Computed values

- F-43m GaSb(100) on P4/nmm SnO(001): r²SCAN+rVV10 ideal work of separation (W_sep) 0.253 J/m2, d_min (film–substrate) 2.96 Å, interface dipole Δ 0.447 eV
- Ti4Al2O (P-3m1): r2SCAN elastic shear modulus 87 GPa, Young's modulus E 215 GPa
- PdTi2Te4 (C2/m): r2SCAN density ρ 6.90 g/cm^3, E_coh 3.94 eV per atom, electronic DOS g(E_F) 0.438 per eV per atom
- In₀.₅₆₂₅Ga₀.₄₃₇₅As/Al₀.₈₁₂₅Ga₀.₁₈₇₅As₀.₃₇₅Sb₀.₆₂₅ heterojunction, (001) orientation, at the in-plane lattice constant of InP: HSE06+SOC CBO (Al₀.₈₁₂₅Ga₀.₁₈₇₅As₀.₃₇₅Sb₀.₆₂₅ relative to In₀.₅₆₂₅Ga₀.₄₃₇₅As) 0.982 eV, VBO (In₀.₅₆₂₅Ga₀.₄₃₇₅As relative to Al₀.₈₁₂₅Ga₀.₁₈₇₅As₀.₃₇₅Sb₀.₆₂₅) -0.170 eV, computed E_g(In₀.₅₆₂₅Ga₀.₄₃₇₅As) 0.601 eV, computed E_g(Al₀.₈₁₂₅Ga₀.₁₈₇₅As₀.₃₇₅Sb₀.₆₂₅) 1.41 eV
- Mg7Zn8In5N5S15 (Pmc21): r2SCAN total magnetic moment per atom 0.00 μ_B/atom
- P42/mnm TiO2(110) on R-3c TeO3(12-32): r²SCAN+rVV10 with HSE06 band edges VBO (TiO₂ relative to TeO₃) 0.224 eV, CBO (TiO₂ relative to TeO₃) 0.452 eV
- BP(110)–MoSi₂ interface: r²SCAN with HSE06 band edges (remark: this method failed a lab check: a barrier's change between two contacts on one III–V crystal; this method failed a lab check: a barrier's change between two nitrides or other such compounds on Si or Ge) electron injection barrier 1.53 eV, hole injection barrier 0.419 eV
- InAs(110) deposited on Ba₄Ta₂O₉(101̄0): r²SCAN+rVV10 ideal work of separation (W_sep) 0.642 J/m2, d_min (film–substrate) 2.15 Å, interface dipole Δ 2.10 eV